DFT results

Pb₂Ag₃Y₃Si (P6̄2m, no. 189) was studied in r2SCAN (remark: doubtful: it includes the strain energy of another functional's geometry), where its ΔE_mix vs. P6̄2m YAgPb and P6̄2m YAgSi equals 37.69 meV/atom.